Simulation summary

We ran r2SCAN meta-GGA on TiTl$_2$O$_3$ in Pnma and found that its electron Frohlich coupling is 1.52, its electron polaron binding is 71 meV, its electron polaron mass is 0.57 m_e, its hole Frohlich coupling is 4.17, its hole polaron binding is 204 meV and its hole polaron mass is 9.1 m_e.